Calculated properties

A (1 1 0)-oriented surface of TaNbCrFe (space group P4mm, #99) (thickness t = 6.5 Å) was studied in r2SCAN, where its net moment equals 0.64 μB per atom.
The (11-20) surface of CoAg3Al3 (space group R3m) (7.1 Å film) was studied in PBEsol, where its net moment equals 0.19 μB per atom.
A (1 1 0)-oriented surface of Mn2RuSn (space group F-43m, #216) (thickness t = 6.4 Å) was studied in PBEsol, where its net moment equals 1.62 μB per atom.
Within r2SCAN+rVV10, a (0 0 1)-oriented surface of nickel metasilicate (NiSiO3) (space group C2/c, #15) (thickness t = 9.7 Å) is found to have a net moment of 0.40 μB per atom.